First-principles data

We ran LDA on Al2 Mg1 S2 Se2 [C2] and found that its formation energy is -1.19 eV/atom.
We ran r2SCAN on Cu1 S1 Sc1 Se1 [C2/m] and found that its formation energy is -1.40 eV/atom.
When In2 Mg1 S4 [R-3m] is calculated with LDA, the formation energy is -0.95 eV/atom.
When Cu2 Ge1 [Fm-3m] is calculated with SevenNet-l3i5 (machine-learned potential), the formation energy is 0.14 eV/atom.
When K2 Mn1 O8 Sr1 V2 [P-3m1] is calculated with HSE06, the formation energy is -2.53 eV/atom.
We ran HSE06 on Hf1 O6 Ta3 [R-3] (remark: doubtful: it includes the strain energy of another functional's geometry) and found that its formation energy is -2.83 eV/atom.
When Se8 V1 Zr3 [R-3m] is calculated with rVV10, the formation energy is -1.09 eV/atom.
We ran SCAN on Al4 As3 In1 N2 [I-4m2] (remark: doubtful: it includes the strain energy of another functional's geometry) and found that its formation energy is -0.56 eV/atom.
When B1 Mn2 Pd1 [Cmcm] is calculated with PET-OMat-S (machine-learned potential) (remark: not the ground state), the formation energy is -0.15 eV/atom.
When Cu2 Dy1 La1 Si2 [P-3m1] is calculated with PBEsol, the formation energy is -0.65 eV/atom.
When Ag3 In2 [P-3m1] is calculated with SevenNet-0 (machine-learned potential), the formation energy is -0.01 eV/atom.
We ran PET-OMat-S (machine-learned potential) on LaCoH5 [Immm] and found that its formation energy is -0.42 eV/atom.
We ran BEEF-vdW on LaCoIn6 [P4/mmm] and found that its formation energy is -0.10 eV/atom.
We ran r2SCAN on Mg1 S7 Zn6 [R3m] and found that its formation energy is -1.07 eV/atom.
When Fr4AuBr3 [Cmmm] is calculated with r2SCAN, the formation energy is -1.60 eV/atom.
We ran PET-OMat-S (machine-learned potential) on Ni1 Pd4 [I4/mmm] and found that its formation energy is -0.01 eV/atom.